According to r²SCAN+rVV10, Zr substituting for Sc in ScNbAs (space group P4/nmm) (1 in 8) has a density of states within about 0.4 eV of the Fermi level of 0.516 states/eV per atom.

According to BEEF-vdW, a neutral vacancy on the copper sublattice (site 1 of 2) in CuSr (space group No. 62) (simulation box of 32 atoms) has a density of states within about 0.4 eV of the Fermi level of 0.583 states/eV per atom.

At the DFT-HSE06 level, a neutral Ge vacancy in GeSi2C2Sn (space group P63mc) (36-atom cell) shows a density of states within about 0.4 eV of the Fermi level of 0.094 states/eV per atom.

According to mBEEF, GaPtSr (space group No. 187) has a density of states within about 0.4 eV of the Fermi level of 0.605 states/eV per atom.

At the DFT-r2SCAN level, a mercury-on-aluminum substitution in L12 titanium trialuminide (space group No. 221) (1 in every 24 substituted) shows a density of states within about 0.4 eV of the Fermi level of 0.504 states/eV per atom.

At the optB88-vdW level, a scandium-on-yttrium substitution (next to 2 Ir and 4 Te) in IrTe3Y4 (space group No. 65) (1 in every 16 substituted) shows a density of states within about 0.4 eV of the Fermi level of 0.634 states/eV per atom.

According to DFT-PBEsol, LaRhP (space group P63/mmc) has a density of states within about 0.4 eV of the Fermi level of 0.770 states/eV per atom.

At the rVV10 level, Nb2S7SeW2 (space group No. 1) shows a density of states within about 0.4 eV of the Fermi level of 0.514 states/eV per atom.

At the TM level, a chlorine-on-selenium substitution (8-fold site) in Pd3Se2 (space group No. 63) (1 in every 12 substituted) shows a density of states within about 0.4 eV of the Fermi level of 0.599 states/eV per atom.

According to r²SCAN+SOC, a copper-on-palladium substitution in PdTiZn2 (space group No. 216) (1 in every 8 substituted) has a density of states within about 0.4 eV of the Fermi level of 0.410 states/eV per atom.

At the DFT-r2SCAN level, a bromine-on-selenium substitution (next to 2 Cu and 2 Ge) in orthorhombic copper germanium selenide (1 in every 15 substituted) shows a density of states within about 0.4 eV of the Fermi level of 0.262 states/eV per atom.

At the r²SCAN-L level, AgCaZn4 (space group No. 216) shows a density of states within about 0.4 eV of the Fermi level of 0.392 states/eV per atom.

At the DFT-HSE06 level, a silver-on-aluminum substitution (next to 6 Al and 8 Ru) in Al3Ru2 (space group No. 139) (1 in every 15 substituted) shows a density of states within about 0.4 eV of the Fermi level of 0.218 states/eV per atom.

According to DFT-HSE06, a platinum-on-nickel substitution (11-fold site) in MnNi5P (space group No. 123) (1 in every 20 substituted) has a density of states within about 0.4 eV of the Fermi level of 0.289 states/eV per atom, a spin polarisation near the Fermi level of -8.15 %, a net spin moment of the cell of 23.81 μB and a largest spin moment on one atom of 4.185 μB.

According to DFT-r2SCAN, CaLaPd5P2 (space group P4/mmm) has a density of states within about 0.4 eV of the Fermi level of 0.233 states/eV per atom.

According to optPBE-vdW, a neutral Mn vacancy (next to 2 Co, 9 Ni and 1 Pt) in Mn3Co2Pt2Ni5 (space group Pm) (24-atom cell) has a density of states within about 0.4 eV of the Fermi level of 1.365 states/eV per atom, a spin polarisation near the Fermi level of -22.40 %, a net spin moment of the cell of 30.07 μB and a largest spin moment on one atom of 3.270 μB.